Simulation summary

| compound | symmetry | case | theory | remark | result |
|---|---|---|---|---|---|
| HfSnZr2O8 | - | sheet | revPBE | doubtful: it includes the strain energy of another functional's geometry | ΔEf -2.58 eV atom⁻¹ |
| delta-tungsten mononitride | - | - | DFT-PBEsol | - | density of electronic states g(E) within roughly 0.2 eV on either side of the Fermi level 0.491 states/eV per atom; mean carrier speed at the Fermi energy 7.334 10⁵ m/s |
| W3Mo2 | Fmmm | - | DFT-PBEsol | - | unit-cell edge length a 3.145 Å; b 4.450 Å; lattice constant c 22.27 Å; theoretical density 15.84 g/cm^3; average nearest-neighbor distance ⟨dNN⟩ 2.724 Å; shortest interatomic distance 2.723 Å |
| hexagonal Y3CdGaS7 | P63 | - | PET-MAD-S 1.6 (machine-learned potential) | - | V/N 21.4 Å3/atom |